{"formula": "gaseous SiH3CH3", "case": "10 Pa in 100 Pa of N2", "xc": "unimolecular rate theory on ωB97M(2)//PBE0-D3(BJ)", "remark": "the same calculation in ωB97M-V missed its lab check on main-group rates", "log10 of the total one-step unimolecular decomposition rate in s⁻¹ (100 °C)": -23.0, "log10 of the total one-step unimolecular decomposition rate in s⁻¹ (200 °C)": -15.1, "log10 of the total one-step unimolecular decomposition rate in s⁻¹ (300 °C)": -10.0, "log10 of the total one-step unimolecular decomposition rate in s⁻¹ (400 °C)": -6.4, "temperature at which the total one-step unimolecular decomposition rate reaches 0.01 s⁻¹ [°C]": 585}
{"formula": "gaseous Al(CH3O)I2", "case": "10 Pa in 100 Pa of N2", "xc": "unimolecular rate theory on CCSD(T)//PBE0-D3(BJ)", "remark": "the same calculation in ωB97M-V missed its lab check on main-group rates", "log10 of the total one-step unimolecular decomposition rate in s⁻¹ (100 °C)": -13.7, "log10 of the total one-step unimolecular decomposition rate in s⁻¹ (200 °C)": -8.0, "log10 of the total one-step unimolecular decomposition rate in s⁻¹ (300 °C)": -4.3, "log10 of the total one-step unimolecular decomposition rate in s⁻¹ (400 °C)": -1.7, "temperature at which the total one-step unimolecular decomposition rate reaches 0.01 s⁻¹ [°C]": 385}
{"formula": "gaseous SiI3OH", "case": "10 Pa in 100 Pa of N2", "xc": "unimolecular rate theory on r²SCAN-D4//PBE0-D3(BJ)", "remark": "the same calculation in ωB97M-V missed its lab check on main-group rates", "log10 of the total one-step unimolecular decomposition rate in s⁻¹ (100 °C)": -17.0, "log10 of the total one-step unimolecular decomposition rate in s⁻¹ (200 °C)": -10.7, "log10 of the total one-step unimolecular decomposition rate in s⁻¹ (300 °C)": -6.5, "log10 of the total one-step unimolecular decomposition rate in s⁻¹ (400 °C)": -3.6, "temperature at which the total one-step unimolecular decomposition rate reaches 0.01 s⁻¹ [°C]": 475}
{"formula": "gaseous cyclo[C(CH3)CH2CH2CH2CH2CH]", "case": "10 Pa in 100 Pa of N2", "xc": "unimolecular rate theory on PBE0-D3(BJ)", "remark": "the same calculation in ωB97M-V missed its lab check on main-group rates; faster routes may be missing", "log10 of the total one-step unimolecular decomposition rate in s⁻¹ (100 °C)": -22.0, "log10 of the total one-step unimolecular decomposition rate in s⁻¹ (200 °C)": -14.6, "log10 of the total one-step unimolecular decomposition rate in s⁻¹ (300 °C)": -9.8, "log10 of the total one-step unimolecular decomposition rate in s⁻¹ (400 °C)": -6.3, "temperature at which the total one-step unimolecular decomposition rate reaches 0.01 s⁻¹ [°C]": 580}
{"formula": "gaseous CH2CHOH", "case": "10 Pa in 100 Pa of N2", "xc": "unimolecular rate theory on r²SCAN-D4//PBE0-D3(BJ)", "remark": "the same calculation in ωB97M-V missed its lab check on main-group rates; faster routes may be missing", "log10 of the total one-step unimolecular decomposition rate in s⁻¹ (100 °C)": -30.4, "log10 of the total one-step unimolecular decomposition rate in s⁻¹ (200 °C)": -20.7, "log10 of the total one-step unimolecular decomposition rate in s⁻¹ (300 °C)": -14.5, "log10 of the total one-step unimolecular decomposition rate in s⁻¹ (400 °C)": -10.2, "temperature at which the total one-step unimolecular decomposition rate reaches 0.01 s⁻¹ [°C]": 750}
{"formula": "gaseous AlH2(CH2CHCH2)", "case": "10 Pa in 100 Pa of N2", "xc": "unimolecular rate theory on ωB97M-V//PBE0-D3(BJ)", "remark": "this method missed its lab check on main-group rates", "log10 of the total one-step unimolecular decomposition rate in s⁻¹ (100 °C)": -5.6, "log10 of the total one-step unimolecular decomposition rate in s⁻¹ (200 °C)": -1.7, "log10 of the total one-step unimolecular decomposition rate in s⁻¹ (300 °C)": 0.9, "log10 of the total one-step unimolecular decomposition rate in s⁻¹ (400 °C)": 2.7, "temperature at which the total one-step unimolecular decomposition rate reaches 0.01 s⁻¹ [°C]": 190}
{"formula": "gaseous AlH2(N(CH3)2)", "case": "10 Pa in 100 Pa of N2", "xc": "unimolecular rate theory on ωB97M-V//PBE0-D3(BJ)", "remark": "this method missed its lab check on main-group rates", "log10 of the total one-step unimolecular decomposition rate in s⁻¹ (100 °C)": -9.3, "log10 of the total one-step unimolecular decomposition rate in s⁻¹ (200 °C)": -4.5, "log10 of the total one-step unimolecular decomposition rate in s⁻¹ (300 °C)": -1.3, "log10 of the total one-step unimolecular decomposition rate in s⁻¹ (400 °C)": 0.9, "temperature at which the total one-step unimolecular decomposition rate reaches 0.01 s⁻¹ [°C]": 275}
{"formula": "gaseous SiH3OCH3", "case": "10 Pa in 100 Pa of N2", "xc": "unimolecular rate theory on r²SCAN-D4//PBE0-D3(BJ)", "remark": "the same calculation in ωB97M-V missed its lab check on main-group rates", "log10 of the total one-step unimolecular decomposition rate in s⁻¹ (100 °C)": -21.4, "log10 of the total one-step unimolecular decomposition rate in s⁻¹ (200 °C)": -14.0, "log10 of the total one-step unimolecular decomposition rate in s⁻¹ (300 °C)": -9.2, "log10 of the total one-step unimolecular decomposition rate in s⁻¹ (400 °C)": -5.8, "temperature at which the total one-step unimolecular decomposition rate reaches 0.01 s⁻¹ [°C]": 560}
{"formula": "gaseous Al(N(CH3)2)(CH3)2", "case": "10 Pa in 100 Pa of N2", "xc": "unimolecular rate theory on CCSD(T)//PBE0-D3(BJ)", "remark": "the same calculation in ωB97M-V missed its lab check on main-group rates", "log10 of the total one-step unimolecular decomposition rate in s⁻¹ (100 °C)": -10.3, "log10 of the total one-step unimolecular decomposition rate in s⁻¹ (200 °C)": -5.3, "log10 of the total one-step unimolecular decomposition rate in s⁻¹ (300 °C)": -2.0, "log10 of the total one-step unimolecular decomposition rate in s⁻¹ (400 °C)": 0.3, "temperature at which the total one-step unimolecular decomposition rate reaches 0.01 s⁻¹ [°C]": 300}
{"formula": "gaseous Al(N(CH3)2)Br2", "case": "10 Pa in 100 Pa of N2", "xc": "unimolecular rate theory on CCSD(T)//PBE0-D3(BJ)", "remark": "the same calculation in ωB97M-V missed its lab check on main-group rates", "log10 of the total one-step unimolecular decomposition rate in s⁻¹ (100 °C)": -10.3, "log10 of the total one-step unimolecular decomposition rate in s⁻¹ (200 °C)": -5.2, "log10 of the total one-step unimolecular decomposition rate in s⁻¹ (300 °C)": -2.0, "log10 of the total one-step unimolecular decomposition rate in s⁻¹ (400 °C)": 0.3, "temperature at which the total one-step unimolecular decomposition rate reaches 0.01 s⁻¹ [°C]": 300}
{"formula": "gaseous Al(N(CH3)2)2(Me-amd)", "case": "10 Pa in 100 Pa of N2, Me-amd: N,N'-dimethylacetamidinate", "xc": "unimolecular rate theory on ωB97M-V//PBE0-D3(BJ)", "remark": "this method missed its lab check on main-group rates", "log10 of the total one-step unimolecular decomposition rate in s⁻¹ (100 °C)": -13.5, "log10 of the total one-step unimolecular decomposition rate in s⁻¹ (200 °C)": -8.1, "log10 of the total one-step unimolecular decomposition rate in s⁻¹ (300 °C)": -4.6, "log10 of the total one-step unimolecular decomposition rate in s⁻¹ (400 °C)": -2.1, "temperature at which the total one-step unimolecular decomposition rate reaches 0.01 s⁻¹ [°C]": 405}
{"formula": "gaseous Al(CH3CH(CH2)CH3)2(N(CH3)2)", "case": "10 Pa in 100 Pa of N2", "xc": "unimolecular rate theory on CCSD(T)//PBE0-D3(BJ)", "remark": "the same calculation in ωB97M-V missed its lab check on main-group rates", "log10 of the total one-step unimolecular decomposition rate in s⁻¹ (100 °C)": -7.0, "log10 of the total one-step unimolecular decomposition rate in s⁻¹ (200 °C)": -2.7, "log10 of the total one-step unimolecular decomposition rate in s⁻¹ (300 °C)": 0.1, "log10 of the total one-step unimolecular decomposition rate in s⁻¹ (400 °C)": 2.1, "temperature at which the total one-step unimolecular decomposition rate reaches 0.01 s⁻¹ [°C]": 220}
{"formula": "gaseous Al(CH3CH(CH2)CH3)F2", "case": "10 Pa in 100 Pa of N2", "xc": "unimolecular rate theory on ωB97M-V//PBE0-D3(BJ)", "remark": "this method missed its lab check on main-group rates; faster routes may be missing", "log10 of the total one-step unimolecular decomposition rate in s⁻¹ (100 °C)": -9.0, "log10 of the total one-step unimolecular decomposition rate in s⁻¹ (200 °C)": -4.2, "log10 of the total one-step unimolecular decomposition rate in s⁻¹ (300 °C)": -1.1, "log10 of the total one-step unimolecular decomposition rate in s⁻¹ (400 °C)": 1.1, "temperature at which the total one-step unimolecular decomposition rate reaches 0.01 s⁻¹ [°C]": 270}
{"formula": "gaseous Ta((CH3)3CN)(N(CH3)2)3", "case": "10 Pa in 100 Pa of N2", "xc": "unimolecular rate theory on r²SCAN-D4//PBE0-D3(BJ)", "remark": "the same calculation in ωB97M-V missed its lab check on main-group rates", "log10 of the total one-step unimolecular decomposition rate in s⁻¹ (100 °C)": -12.8, "log10 of the total one-step unimolecular decomposition rate in s⁻¹ (200 °C)": -7.3, "log10 of the total one-step unimolecular decomposition rate in s⁻¹ (300 °C)": -3.5, "log10 of the total one-step unimolecular decomposition rate in s⁻¹ (400 °C)": -0.3, "temperature at which the total one-step unimolecular decomposition rate reaches 0.01 s⁻¹ [°C]": 345}